DFT results

r2SCAN with semicore states gives a Zn atom (bonded to 3 O at 1.86 to 1.89 Å) in Ga-Zn-O in the amorphous phase (Ga:Zn at. ratio 1:5) (no defects, quench #4) (remark: such values missed their lab check; a learned potential made the glass) a C_Q(⁶⁷Zn) of 59.0 MHz. LAK on r2SCAN geometries predicts that a Zn atom (bonded to 4 O at 1.98 to 2.19 Å) in In-Zn-O in the amorphous phase (In:Zn at. ratio 1:5) (no defects, quench #3) (remark: such values missed their lab check; a learned potential made the glass) has a C_Q(⁶⁷Zn) of -17.6 MHz. LAK on r2SCAN geometries predicts that a Zn atom (neighbours O at 1.91, 2.01 and 2.06 Å; H at 1.64 Å; nearest metal Zn at 2.87 Å; 1.64 Å from the defect) at an O vacancy holding one H (charge -1; as H on metal; the missing O was bonded to 2 Ga and 1 Zn; nearest metals Ga at 1.4 Å, Ga at 2.0 Å, Zn at 2.0 Å, Ga at 3.3 Å and Ga at 3.5 Å) in amorphous Ga-Zn oxide (Ga:Zn = 1:1) (remark: such values missed their lab check; a learned potential made the glass; metals trap two of the electrons; includes a lasting rearrangement of the glass) has a C_Q(⁶⁷Zn) of -24.9 MHz and an EFG asymmetry parameter η of 0.71. LAK on r2SCAN geometries predicts that a Zn atom (bonded to 5 O at 1.99 to 2.13 Å) in Ga-Zn-O in the amorphous phase (Ga:Zn at. ratio 1:2) (no defects, quench #3) (remark: such values missed their lab check; a learned potential made the glass) has a C_Q(⁶⁷Zn) of -10.6 MHz. r²SCAN gives a Zn atom (bonded to 4 O; 3.56 Å from the defect) at an O vacancy (charge +2; the missing O was bonded to 1 In and 3 Zn; nearest metals Zn at 2.3 Å, In at 2.4 Å, Zn at 2.8 Å, Zn at 2.9 Å and Zn at 3.0 Å) in In-Zn-O in the amorphous phase (In:Zn at. ratio 1:2) (remark: such values missed their lab check; a learned potential made the glass; the sign means little, as η is near 1) a C_Q(⁶⁷Zn) of 20.9 MHz and an EFG asymmetry parameter η of 0.95. r²SCAN predicts that a Zn atom (bonded to 5 O; to 4 O without the defect; 3.01 Å from the defect) at interstitial H (charge -1; as a hydroxyl; nearest metals Zn at 2.4 Å, Ga at 2.4 Å, Zn at 2.5 Å, Zn at 2.6 Å and Ga at 2.6 Å) in amorphous multicomponent oxide with In, Ga and Zn cations in a mole ratio of 1:3:6 (remark: such values missed their lab check; a learned potential made the glass; metals trap two of the electrons, and in HSE06 such forms are almost never as stable as charge +1; includes a lasting rearrangement of the glass) has a C_Q(⁶⁷Zn) of -7.9 MHz and an EFG asymmetry parameter η of 0.16. LAK on r2SCAN geometries predicts that a Zn atom (bonded to 3 O; 3.43 Å from the defect) at an O vacancy (charge 0; the missing O was bonded to 1 In and 3 Zn; nearest metals Zn at 1.8 Å, Zn at 1.9 Å, In at 2.2 Å, Zn at 2.8 Å and Zn at 3.4 Å) in amorphous In-Zn oxide (In:Zn = 1:3) (remark: such values missed their lab check; a learned potential made the glass) has a C_Q(⁶⁷Zn) of 55.0 MHz.